First-principles data

## bare (010) face of beta-phase Ga2O3, ligand transfer O* + PCl3 → O-PCl2* + Cl*, which hands Cl to a top Ga atom (originally bonded to 3 O), in-plane supercell area: 1.37 nm2
HSE06-D3(BJ)//r²SCAN+rVV10 results
remark: not checked against measurements; the surface is metastable, as it has a lower form
adsorption energy E_ads prior to reaction, with negative values for exothermic adsorption: -1.41 eV
reaction energy with the separated reactants as the zero of energy: -3.58 eV

## otherwise H-covered Si(001)-2×1, reaction SiHCl3(g) → SiHCl2* + Cl* (dissociative adsorption) at the two atoms of one dimer (bare Ge and bare Ge), 2.36 nm² cell
ωB97M-V//r²SCAN+rVV10 results
remark: not checked against measurements
E_ads of the unreacted molecule (negative = bound): -0.52 eV
reaction energy with the separated reactants as the zero of energy, to the product: -1.86 eV

## β-ZrF4(100) carrying one extra ZrF4 formula unit, ligand transfer F* + TiCl4 → Cl* + TiFCl3, which hands Cl to the added Zr atom (originally bonded to 6 F), in-plane supercell area: 1.54 nm2
rev-vdW-DF2//r²SCAN+rVV10 results
remark: not checked against measurements
adsorption energy E_ads prior to reaction, with negative values for exothermic adsorption: -0.62 eV
reaction energy at infinite separation of both reactants and products: 0.09 eV
energy of reaction from the isolated reactants to the adsorbed products, without desorption: -0.63 eV
product desorption energy: 0.73 eV

## Si(111) covered by 1 ML H (one per top Si atom), etch step (*Si)2SiBr2 + Br(g) → (*Si)SiBr3 + *Si• (Br• breaking the Si-Si back bond; once the site has reacted with 1 HBr), in-plane supercell area: 1.15 nm2
RPBE//r²SCAN+rVV10 results
remark: not checked against measurements; without the halogen atom's spin-orbit coupling
adsorption energy E_ads prior to reaction, with negative values for exothermic adsorption: -0.22 eV

## hydroxylated bixbyite In2O3(111), OH_br density = 3.4 nm⁻² (br = bridging), reaction O-H* + InCp → O-In* + CpH (first ligand exchange), 1.78 nm² simulation cell
RPBE//r²SCAN+rVV10 results
remark: not checked against measurements
E_ads of the unreacted molecule (negative = bound): -0.56 eV
E_rxn (separated products vs. separated reactants): -0.03 eV
energy of reaction from isolated reactants to adsorbed products, before any product desorbs: 0.12 eV
desorption energy of the gaseous product: -0.15 eV

## 4H-polytype SiC, (0001) surface with bilayer steps, remaining dangling bonds terminated by H, reaction SiHCl3(g) → SiCl3* + H* (dissociative adsorption; SiCl3 goes to the Si atom and H to the C atom) at an atom of a step's edge and a top atom bonded to it (bare C and bare Si), 2.62 nm² simulation cell
rev-vdW-DF2//r²SCAN+rVV10 results
remark: not checked against measurements
E_ads of the unreacted molecule (negative = bound): -0.58 eV
reaction energy with the separated reactants as the zero of energy, to the product: -2.79 eV

## unpassivated Ru(0001) surface, reaction WF6 → WF5* + F* (dissociative adsorption), 1.01 nm² simulation cell
r²SCAN+rVV10 results
remark: not checked against measurements
E_ads of the unreacted molecule (negative = bound): -1.29 eV
reaction energy with the separated reactants as the zero of energy, to the product: -1.50 eV
reaction energy at the most stable site found, from separated reactants to product: -1.63 eV

## m-HfO2(001) surface hydroxylated with 7.6 bridge-bonded OH per nm², reaction O-H* + Sn(NMe2)4 → O-Sn(NMe2)3* + HNMe2 (first ligand exchange), 1.06 nm² simulation cell
rev-vdW-DF2//r²SCAN+rVV10 results
remark: not checked against measurements
E_ads of the unreacted molecule (negative = bound): -1.67 eV
E_rxn (separated products vs. separated reactants): -1.28 eV
reaction energy at the most stable site found, from separated reactants to separated products: -1.79 eV
energy of reaction from isolated reactants to adsorbed products, before any product desorbs: -1.85 eV
desorption energy of the gaseous product: 0.57 eV

## unpassivated Rh(111) surface, reaction BCl3 → BCl2* + Cl* (dissociative adsorption), 0.99 nm² simulation cell
RPBE//r²SCAN+rVV10 results
remark: not checked against measurements; its electronic state is in doubt; r2SCAN+rVV10's magnetism here may be an artefact
E_ads of the unreacted molecule (negative = bound): -0.01 eV
reaction energy with the separated reactants as the zero of energy, to the product: -0.63 eV
reaction energy at the most stable site found, from separated reactants to product: -0.69 eV

## InN(10-10) clean surface, reaction H2O(g) → OH* + H* (dissociative adsorption; OH goes to the In atom and H to the N atom) at two bonded surface atoms (bare In and bare N), 1.61 nm² simulation cell
RPBE//r²SCAN+rVV10 results
remark: not checked against measurements
E_ads of the unreacted molecule (negative = bound): -0.40 eV
reaction energy with the separated reactants as the zero of energy, to the product: -1.76 eV

## clean Si(001)-(2×1) with a single substitutional Ga in the top layer, at the nearest equivalent site not directly bonded to the reaction site, reaction SiH4(g) → SiH3* + H* (dissociative adsorption) at the two atoms of one dimer (bare Si and bare Si), 2.36 nm² simulation cell
r²SCAN+rVV10 results
remark: not checked against measurements
E_ads of the unreacted molecule (negative = bound): -0.44 eV
reaction energy with the separated reactants as the zero of energy, to the product: -2.28 eV

## a-SiO2 with 4.1 OH/nm², etch step (*O)3SiF + HF(g) → (*O)2SiF2 + *OH (HF breaking the Si-O back bond, with a neighbouring group of the surface as the proton's relay), bonded neighbors of one Si in the initial state: F (1.59 Å), O (1.60 Å), O (1.63 Å), O (1.63 Å), lateral cell area 1.45 nm²
RPBE//r²SCAN+rVV10 results
remark: not checked against measurements; one patch of a glass that a learned potential made; one site of one small amorphous model; the reference surface relaxed to a lower form; the surface is metastable, as it has a lower form
adsorption energy E_ads prior to reaction, with negative values for exothermic adsorption: -0.29 eV
reaction energy with the separated reactants as the zero of energy: -1.21 eV
reaction energy from the separated reactants to the product, at the best site found: -1.30 eV

## amorphous HfF4 (a-HfF4), ligand transfer F* + Hacac → acac* + HF, which hands acac to a top Hf atom (originally bonded to 6 F), in-plane supercell area: 1.39 nm2
ωB97M-V//r²SCAN+rVV10 results
remark: not checked against measurements; one site of one small amorphous model
adsorption energy E_ads prior to reaction, with negative values for exothermic adsorption: -1.82 eV
reaction energy at infinite separation of both reactants and products: -0.90 eV
energy of reaction from the isolated reactants to the adsorbed products, without desorption: -1.24 eV
product desorption energy: 0.35 eV
energy of the separated products relative to the separated reactants, in the most stable surface configuration found: -1.00 eV

## Ge(111), with one H on each top Ge atom, etch step (*Ge)3GeH + HF(g) → (*Ge)2GeHF + *GeH (HF breaking the Ge-Ge back bond), 1.25 nm² cell
HSE06-D3(BJ)//r²SCAN+rVV10 with a ωB97M-V cluster correction results
remark: not checked against measurements
adsorption energy ΔE_ads of the unreacted species (more negative = more strongly bound): -0.13 eV
product energy minus the sum of the isolated reactant energies: 0.62 eV

## hydroxylated alpha-Al2O3 (0001) surface with 15.3 bridging OH groups per square nanometre, reaction O-H* + Zr(NEtMe)4 → O-Zr(NEtMe)3* + HNEtMe (first ligand exchange), 1.37 nm² simulation cell
RPBE//r²SCAN+rVV10 results
remark: not checked against measurements
E_ads of the unreacted molecule (negative = bound): 1.62 eV
reaction energy at the most stable site found, from separated reactants to separated products: -0.10 eV
energy of reaction from isolated reactants to adsorbed products, before any product desorbs: 1.99 eV

## amorphous Si3N4 with 4.3 NH2 and 4.3 NH per nm², etch step (*N)2(*NH)Si(NH2) + HF(g) → (*N)2SiF(NH2)···*NH2 (HF adding across the Si-N back bond (to *NH), with a neighbouring group of the surface as the proton's relay), at the Si that starts bonded to N at 1.71, N at 1.71, N at 1.81 and N at 1.85 Å, 1.16 nm² cell
r²SCAN+rVV10 results
remark: not checked against measurements; one patch of a glass that a learned potential made; one site of one small amorphous model; the surface is metastable, as it has a lower form
adsorption energy ΔE_ads of the unreacted species (more negative = more strongly bound): -0.88 eV

## clean NiO(100) slab, etch step *Ni + *OH + HCl(g) → *Ni-Cl + H2O(g) (HCl turning OH into H2O; once the site has reacted with 1 HCl), in-plane supercell area: 1.38 nm2
r²SCAN+rVV10 results
remark: not checked against measurements; no Hubbard U
adsorption energy E_ads prior to reaction, with negative values for exothermic adsorption: -0.63 eV
reaction energy at infinite separation of both reactants and products: 0.01 eV
energy of reaction from the isolated reactants to the adsorbed products, without desorption: -0.03 eV
product desorption energy: 0.04 eV

## five-coordinate site of GaF3(01-12), ligand transfer F* + Hacac → acac* + HF, which hands acac to a top Ga atom (originally bonded to 5 F), in-plane supercell area: 2.01 nm2
HSE06-D3(BJ)//r²SCAN+rVV10 results
remark: not checked against measurements
adsorption energy E_ads prior to reaction, with negative values for exothermic adsorption: -2.02 eV
reaction energy at infinite separation of both reactants and products: -1.05 eV
energy of the separated products relative to the separated reactants, in the most stable surface configuration found: -1.16 eV

## clean (110) facet of GaAs, etch step HF(g) → F (on 1 Ga) + H (on 1 As) (HF splitting its H-F bond, starting over Ga and As), lateral cell size: 1.35 nm²
r²SCAN+rVV10 results
remark: not checked against measurements
adsorption energy ΔE_ads of the unreacted species (more negative = more strongly bound): -0.58 eV
product energy minus the sum of the isolated reactant energies: -0.69 eV
energy of the same dissociation (from the separated reactants to its lowest product found, which may be bonded otherwise than in the equation): -0.93 eV

## m-ZrO2(-111) surface hydroxylated with 4.5 bridge-bonded OH per nm², reaction O-H* + SiMe3(NMe2) → O-SiMe3* + HNMe2 (first ligand exchange), 1.33 nm² simulation cell
RPBE//r²SCAN+rVV10 results
remark: not checked against measurements
E_ads of the unreacted molecule (negative = bound): 0.20 eV
E_rxn (separated products vs. separated reactants): -0.34 eV
energy of reaction from isolated reactants to adsorbed products, before any product desorbs: -0.06 eV
desorption energy of the gaseous product: -0.29 eV

## AlN(10-10) surface terminated by one NH2 per top-layer Al and one H per top-layer N, reaction N-H* + MoO2Cl2 → N-MoO2Cl* + HCl (first ligand exchange), 0.93 nm² simulation cell
RPBE//r²SCAN+rVV10 results
remark: not checked against measurements
E_ads of the unreacted molecule (negative = bound): -0.11 eV
E_rxn (separated products vs. separated reactants): 0.58 eV
reaction energy at the most stable site found, from separated reactants to separated products: 0.46 eV
energy of reaction from isolated reactants to adsorbed products, before any product desorbs: -0.12 eV
desorption energy of the gaseous product: 0.69 eV

## otherwise H-covered Ge(001)-2×1, reaction BH3(g) → BH2* + H* (dissociative adsorption; BH2 goes to the Sn atom and H to the Ge atom) at the two atoms of one dimer (bare Ge and bare Sn), 2.56 nm² cell
HSE06-D3(BJ)//r²SCAN+rVV10 results
remark: not checked against measurements
E_ads of the unreacted molecule (negative = bound): -1.26 eV
reaction energy with the separated reactants as the zero of energy, to the product: -1.45 eV

## clean Si0.75Ge0.25(001) 2x1, reaction GeH4(g) → GeH3* + H* (dissociative adsorption) at the two atoms of one dimer (bare Si and bare Si), 2.41 nm² simulation cell
r²SCAN+rVV10 results
remark: not checked against measurements; one random arrangement of the alloy
E_ads of the unreacted molecule (negative = bound): -0.57 eV
reaction energy with the separated reactants as the zero of energy, to the product: -2.36 eV

## clean Si(001)-(2×1) with a single substitutional Sb in the top layer, at the nearest equivalent site not directly bonded to the reaction site, reaction SiH2Cl2(g) → SiHCl2* + H* (dissociative adsorption) at the two atoms of one dimer (bare Si and bare Si), 2.36 nm² simulation cell
rev-vdW-DF2//r²SCAN+rVV10 results
remark: not checked against measurements
E_ads of the unreacted molecule (negative = bound): -0.41 eV
reaction energy with the separated reactants as the zero of energy, to the product: -2.24 eV
reaction energy at the most stable site found, from separated reactants to product: -2.33 eV

## clean Si0.25Ge0.75(001)-2×1, reaction BH3(g) → BH2* + H* (dissociative adsorption) at the two atoms of one dimer (bare Si and bare Si), 2.51 nm² cell
RPBE//r²SCAN+rVV10 results
remark: not checked against measurements; one random arrangement of the alloy
E_ads of the unreacted molecule (negative = bound): -1.60 eV
reaction energy with the separated reactants as the zero of energy, to the product: -1.54 eV

## H-covered GaN(000-1) surface, reaction Al(CH3)3(g) + H* → Al(CH3)2* + CH4(g) (exchange with a surface group; the molecule's C atom bonds to the surface group's H atom, and the rest of the molecule stays on the surface) at a surface N atom, H coverage of 3/4 monolayer, surface supercell of 1.05 nm²
RPBE//r²SCAN+rVV10 results
remark: not checked against measurements
E_ads of the unreacted molecule (negative = bound): -0.97 eV
E_rxn (separated products vs. separated reactants): -0.96 eV
energy of reaction from isolated reactants to adsorbed products, before any product desorbs: -0.90 eV
desorption energy of the gaseous product: -0.06 eV